Calculated properties

| Crystal | Method | Remark | Result |
|---|---|---|---|
| amorphous As40Ga10Te50 | HSE06 | a learned potential made the glass | calculated gap without tail states 1.41 eV |
| amorphous Hf57Al43 oxide | r2SCAN | a learned potential made the glass | dielectric constant κ (static) 15.3 |
| amorphous H44C29Si17O10 (density 2.329 g/cm³) | r2SCAN | a learned potential made the glass | dielectric constant κ (static) 5.64 |
| amorphous C70B15N15 (density 3.295 g/cm³) | r²SCAN+rVV10 | a learned potential made the glass | Young's modulus 760 GPa; CN_avg 3.84; mean bond length 1.534 Å; formation energy relative to the pure elements 0.340 eV/atom; P 16 GPa |